Simulation summary

compound	system	method	remark	force acting on the projectile [eV/Å]	projectile distance to the closest tungsten atom [angstrom]	depth of the impinging particle referenced to the topmost atom of the host (positive downwards) [angstrom]	projectile kinetic energy [eV]
W(110) without adsorbates	one impact of a neutral 15 eV Ar atom, incident along the normal, aimed at a point 0.1 Å from the middle of the widest gap between the top atoms, on a line that passes 1.57 Å from W at the top and 1.73 Å from W at the top, slab at 0 K, at the moment of the greatest force on the projectile	r2SCAN molecular dynamics	one trajectory, not a mean	19.8	1.91	-0.85	1.40